Formula	Space group	Theory	Remark	Calculated min. direct gap [eV]
Tl₃CuNb₂Se₁₂	No. 14	AM05	it relaxed far from the starting structure	0.98